Calculated properties

1. α-quartz SiO2 (P3221), B interstitial defect, charge +3, atom: B with 4 O at 1.50 to 1.51 Å, part of the defect: HSE06 ΔSCF on r²SCAN geometries (remark: such values missed their lab check, which had only other elements) B 1s BE shift referenced to the boron-on-silicon defect with charge -1 7.21 eV
2. c-BN, B self-interstitial, charge +3, atom: B with 4 N at 1.52 Å and 6 B at 1.96 Å, part of the defect: PBEsol ΔSCF on r²SCAN geometries (remark: such values missed their lab check, which had only other elements) B 1s core-level shift (CLS) referenced to the ideal bulk crystal 5.26 eV
3. (0001) surface of β-Si3N4 with NH2 and NH coverages of 6.0 and 6.0 nm⁻², B atom (bonded to 3 F, and to N of the surface) of intact adsorbed BF3, θ = 0.67 nm⁻²: PBEsol ΔSCF on r²SCAN+rVV10 geometries (remark: not checked against measurements) B 1s core-level shift with respect to B bound to 3 F atoms in gaseous BF3 -5.19 eV